rVV10 run on AsOF (Cc), at 2 GPa finished: atomic volume = 15 Å^3/atom
HSE run on MgCdGe2O4 (#25) finished: atomic volume = 15 Å^3/atom
BEEF-vdW run on HfZrTi2Pd2 (I4/mmm), I4/mmm order with 80% unlike pairs (remark: doubtful: it includes the strain energy of another functional's geometry) finished: formation energy per atom = -0.4 eV per atom
mBEEF run on Cu2Se3 (#63), biaxial ε∥ = +2.4%, (010) plane finished: density of electronic states g(E) within roughly 0.2 eV on either side of the Fermi level = 0.486 states/eV per atom
r²SCAN run on CsTaAs2O8 (#12), biaxial ε∥ = +0.5%, (010) plane finished: ΔE vs. the undeformed cell = -0.026 meV per atom, average in-plane normal stress (+ tensile, − compressive) = 0.210 GPa
r²SCAN run on CuC2N3 (copper(I) dicyanamide) (#62), biaxial ε∥ = -1%, (001) plane finished: longest Cu–neighbour distance in the first coordination sphere = 1.815 Å
r²SCAN run on RhSn4 (#152), under 1.5 GPa pressure finished: volumetric strain = -1.768 %
HSE run on Nb6WPd (I4/mmm) finished: single-crystal elastic constant C33 = 288.2 GPa, single-crystal elastic constant C44 = 65.01 GPa, ν_VRH = 0.352, longitudinal acoustic velocity (polycrystalline average) = 5.381 km/s, transverse sound velocity vt of the polycrystalline aggregate = 2.574 km/s, elastic Debye temperature θD = 334.0 K
HSE run on CN (#58), under 4 GPa pressure (remark: doubtful: the k-points may have missed a band edge, or a crossing of bands) finished: average electron effective mass = 0.99 m_0
MS-B86bl run on Ta4Co3Ir3Al6 (C2) finished: total magnetic moment per atom = 0.3 Bohr magnetons per atom
GGA-PBEsol run on AgHg2GaTe4 (#121) (remark: without LO-TO splitting) finished: highest-frequency Γ mode without LO–TO splitting = 192 1/cm
GGA-PBEsol run on TlAlPo2 (I4/mcm) finished: polycrystalline shear modulus in the Voigt-Reuss-Hill approximation = 15.47 GPa, E_VRH = 39.26 GPa, single-crystal elastic constant C11 = 38.86 GPa, single-crystal elastic constant C12 = 19.91 GPa, single-crystal elastic constant C13 = 19.55 GPa, single-crystal elastic constant C33 = 64.88 GPa
r²SCAN run on Hf2N (dihafnium nitride) (#141) finished: a-axis length = 4.445 Å, lattice constant c = 9.369 Å, density = 13.31 g/cm³, average nearest-neighbor distance = 2.210 Å, minimum first-shell coordination distance d_min of Hf = 2.210 Å, longest Hf–neighbour distance in the first coordination sphere = 2.227 Å
DD-PBE0 run on CuCrO2 (P63/mmc), spins up-down-up-down finished: total magnetic moment per atom = 0.0 Bohr magnetons per atom
MS2 run on 3R-niobium(IV) sulfide finished: density of electronic states g(E) within roughly 0.2 eV on either side of the Fermi level = 0.916 states/eV per atom, Fermi-surface average of vF = 2.225 10⁵ m/s
PET-OMAD-S (machine-learned potential) run on Mg6Rh2Pt (#164) finished: bulk elastic modulus = 79 GPa
SevenNet-0 (machine-learned potential) run on NbCo3Al2 (P4/mmm) (remark: without LO-TO splitting) finished: highest-frequency Γ mode without LO–TO splitting = 346 1/cm
GGA-PBEsol run on Co8Pt (#139) finished: a-axis length = 7.484 Å, lattice constant c = 3.526 Å, density = 11.21 g/cm³, average nearest-neighbor distance = 2.414 Å, minimum first-shell coordination distance d_min of Pt = 2.541 Å, longest Pt–neighbour distance in the first coordination sphere = 2.545 Å
GGA-PBEsol run on MnTiCl6 (#148), sheared by +3.38% between the [11-20] and [0001] axes finished: calculated VBM–CBM gap = 0.7 eV
SevenNet-0 (machine-learned potential) run on LuAsSb (P4/nmm) (remark: without LO-TO splitting) finished: highest-frequency Γ mode without LO–TO splitting = 139 1/cm
GGA-PBEsol run on RbHg2ScTe4 (#23), sheared by +1.5% between the [010] and [100] axes finished: calculated minimum vertical band gap = 1.548 eV
r²SCAN+D3(BJ) run on Ga6Al2Se5S3 (P3m1), at 1 GPa finished: calculated VBM–CBM gap = 1.2 eV
HSE run on BiAlCl6 (#148) finished: a-axis length = 6.331 Å, lattice constant c = 17.24 Å, density = 3.735 g/cm³, average nearest-neighbor distance = 2.383 Å
GGA-PBEsol run on Ba2PdAu3Ga4 (#115) finished: bulk elastic modulus = 75 GPa